Computed values

Formula, System, Method, Remark, "ZPE correction to the activation barrier, relative to the adsorbed state [eV]", ZPE(TS) − ZPE(separated reactants) [eV], Zero-point energy correction to the reaction energy from the separated reactants to the separated products [eV]
amorphous InGaZnO4 surface bearing 6.9 OH groups per nm², "reaction O-AlMeCl* + H2O → O-AlCl(OH)* + CH4 (co-reactant's ligand exchange; following O-H* + AlMe2Cl → O-AlMeCl* + CH4; the grafted Al is bonded to one O and one OH of the surface), 1.16 nm² slab cell", r2SCAN+rVV10, one patch of a glass that a learned potential made; other bonds change too, -0.05, 0.06, 0.05